DFT results

| crystal | symmetry | method | result | expt. |
|---|---|---|---|---|
| CrSnSbO6 | No. 102 | r²SCAN+U | density 6.38 g/cm³; energy above competing phases -4 meV/atom | - |
| RbSm3F10 | No. 225 | r²SCAN | density 5.77 g/cm³; energy above competing phases -1 meV/atom | - |
| SrCaMn(PO4)2 | P-1 | r²SCAN+U | density 3.69 g/cm³; energy above competing phases 16 meV/atom | - |
| CaAg4Al | Cmmm | r²SCAN | density 6.88 g/cm³; energy above competing phases -2 meV/atom; cohesive energy 3.08 eV/atom; states at Fermi level 0.42 per eV per atom | - |
| Zr4BN | No. 74 | r²SCAN | density 6.12 g/cm³; energy above competing phases 49 meV/atom; cohesive energy 6.52 eV/atom; states at Fermi level 0.34 per eV per atom | - |
| Sc2GeTe4 | C2/m | r²SCAN | density 5.31 g/cm³; energy above competing phases 53 meV/atom; cohesive energy 4.00 eV/atom | - |
| GaAlO3 | Pna21 | r²SCAN | density 5.00 g/cm³; energy above competing phases 27 meV/atom; cohesive energy 5.66 eV/atom | - |
| Sr3In2Ge | Cmcm | r²SCAN+rVV10 | density 4.72 g/cm³; energy above competing phases 26 meV/atom; cohesive energy 3.15 eV/atom; states at Fermi level 0.40 per eV per atom | - |
| BiRhS | No. 198 | r²SCAN | density 9.65 g/cm³; energy above competing phases -67 meV/atom; cohesive energy 4.03 eV/atom | density = 9.88 g/cm³ (pyrite-type derivative, 298 K, X-ray density) |
| GdTiSbO6 | P312 | r²SCAN | density 6.10 g/cm³; energy above competing phases 15 meV/atom; cohesive energy 5.95 eV/atom | - |
| Y3Ag3Al8 | No. 71 | r²SCAN | density 4.95 g/cm³; energy above competing phases 24 meV/atom; cohesive energy 3.96 eV/atom; states at Fermi level 0.30 per eV per atom | - |
| La2Rh5Cu5 | No. 65 | r²SCAN | density 9.46 g/cm³; cohesive energy 4.83 eV/atom; states at Fermi level 1.069 per eV per atom | - |